DFT results

Ga₄As₃Bi (space group C2, #5), Te substituting for As (site 1 of 2), 1 out of 18; DFT-LDA; computed HOMO-LUMO energy gap ΔEHL 0.000 eV
CaFe₂Si₂ (space group I4/mmm, #139), Al substituting for Si, 1 out of 10; r2SCAN meta-GGA; substitution energy E_sub 1.0 eV
PuIr₂ (space group Fd3̄m, #227); GGA-PBEsol; electronic DOS in a window of about ±0.4 eV centered on the Fermi energy 2.126 states/eV per atom; DOS spin polarization near EF 72.09 %; max. atomic spin moment ms 4.764 μB
ordered Cu₂ZnGeS₂Te₁.₅Se₀.₅ (space group P1, #1); r2SCAN meta-GGA; effective mass of electrons 0.09 mₑ
(010)-oriented InSn₅ surface (space group Cmmm, #65), 7.2 Å slab; PET-OMat-S (machine-learned potential); surface energy σ 0.3 J m-2
Rh₃Cu (space group P6̄m2, #187), neutral Rh monovacancy (next to 3 Cu and 9 Rh), 36-atom simulation cell; r2SCAN+SOC (remark: doubtful: the average over energy may be far from the value at the Fermi level itself, and can even change the other way); electronic DOS in a window of about ±0.4 eV centered on the Fermi energy 1.411 states/eV per atom
(112̄0)-oriented MgCdZnSe₃ surface (space group P3m1, #156), 4.2 Å slab; DFT-LDA; electron affinity 3.9 eV
Sn₄As₃S (space group Cmmm, #65); optPBE-vdW; computed energy gap 0.0 eV
Al5PAsSb3 (space group R3m), neutral Al vacancy (next to 4 Sb), 40-atom cell, from the pure elements; r2SCAN meta-GGA (remark: doubtful); defect formation energy 2.6 eV
Y₃AuZn₂ (space group P3̄m1, #164), Ag substituting for Au, 1 out of 6; r2SCAN+rVV10; electronic DOS in a window of about ±0.4 eV centered on the Fermi energy 0.671 states/eV per atom
(110)-oriented ScIrCoGa surface (space group F4̄3m, #216), 10.7 Å slab; BEEF-vdW; net magnetization 0.1 Bohr magnetons per atom
LaRuSn (space group C2/m, #12), neutral Ru monovacancy, 36-atom cell, chemical potentials of the pure elements; rev-vdW-DF2 (remark: doubtful: it includes the strain energy of another functional's geometry); defect formation energy -0.2 eV
(010)-oriented TiGa₂F₈ surface (space group C2/m, #12), 3.4 Å slab; HISS+SOC; ionization potential 9.9 eV
Ti₄BN₂ (space group Cmcm, #63); r2SCAN+D3(BJ); electronic DOS in a window of about ±0.4 eV centered on the Fermi energy 0.437 states/eV per atom
rhombohedral Bi₂Te₃ (space group R3̄m, #166), S substituting for Te (3-fold site), 1 out of 21; rVV10; substitution energy E_sub -0.2 eV
(100)-oriented ordered In₀.₈Ga₀.₂P₀.₄As₀.₆ surface (space group C2, #5), 18.7 Å slab; MS-PBEl; computed energy gap 1.0 eV
(100)-oriented Ti₇Rh surface (space group Immm, #71), 4.6 Å slab; r2SCAN meta-GGA; electronic DOS in a window of about ±0.2 eV centered on the Fermi energy 1.539 states/eV per atom
(110)-oriented cubic Li₂S surface, 10.1 Å slab; r2SCAN meta-GGA; ionization potential 5.7 eV
Mg25Sn2Te27 (space group Imm2), middle pair; HSE06 hybrid DFT (remark: doubtful); computed widest band gap in the vicinity of the Fermi level 1.876 eV; computed HOMO-LUMO energy gap ΔEHL 1.876 eV
(100)-oriented Pd₈SbP₂ surface (space group C2/m, #12), 7.1 Å slab; GGA-PBEsol (remark: doubtful: this method may have relaxed the cell to another structure than the given one); work function φ 4.7 eV
Ba₂SrO₃ (space group Fddd, #70), N substituting for O (site 1 of 2), 1 out of 12; DFT-LDA (remark: doubtful: differences from other cells or methods may come from unequal k-meshes, smearings or other settings); max. atomic spin moment ms 0.529 μB
Ti₄MoC₄N (space group R3̄m, #166); r2SCAN meta-GGA; electronic DOS in a window of about ±0.4 eV centered on the Fermi energy 0.322 states/eV per atom
BaCdCr2O8 (space group I-4m2); PET-MAD-S 1.6 (machine-learned potential); average volume per atom 15 Å³ per atom
Bi3Te2Se2 (space group C2/m), (001) surface, 14.8 Å film; HSE06 hybrid DFT; computed energy gap 0.0 eV
CdO (space group I4/mcm, #140); GGA-PBEsol; heat of formation -1.0 eV/atom; vs measured: CdO (monteponite, Fm-3m): formation enthalpy -258.2 kJ/mol
Fe₃CoPtNi₃ (space group Fmmm, #69); BEEF-vdW; electronic DOS in a window of about ±0.4 eV centered on the Fermi energy 0.857 states/eV per atom; DOS spin polarization near EF -47.79 %; max. atomic spin moment ms 2.748 μB
V₃S₄ (space group P6₃/m, #176); HSE06 hybrid DFT; electronic DOS in a window of about ±0.4 eV centered on the Fermi energy 0.247 states/eV per atom
Ba₃In₂O₅Se (space group P4/mmm, #123), Bi substituting for Se, 1 out of 4; GGA-PBEsol (remark: doubtful); substitution energy E_sub 2.8 eV
VCo₉Al₂ (space group P4/mmm, #123); r2SCAN meta-GGA (remark: doubtful); electronic DOS in a window of about ±0.4 eV centered on the Fermi energy 0.753 states/eV per atom; DOS spin polarization near EF -52.41 %; max. atomic spin moment ms 1.572 μB
In2S (space group R-3m), Tl substituting for In (3-fold site), 1 in 16; r2SCAN meta-GGA; substitution energy E_sub 0.1 eV
ZrPtGa₂ (space group Pnma, #62); r2SCAN meta-GGA; unit-cell edge length a 6.622 Å; unit-cell edge length b 4.082 Å; c 9.904 Å
(100)-oriented La₂RuZn₄ surface (space group P4/nmm, #129), 7.1 Å slab; GGA-PBEsol; computed energy gap 0.0 eV